Simulation summary

| compound | space group | system | functional | result |
|---|---|---|---|---|
| Zr6AlAs2 | P-62m | (10-10) surface, 19.0 Å film | HISS | DOS near E_F (about ±0.2 eV) 0.444 states/eV per atom |
| W3VS4Te4 | P3m1 | Se substituting for Te (site 2 of 4), 1 in 16 | r2SCAN+rVV10 | energy of substitution -1.0 eV |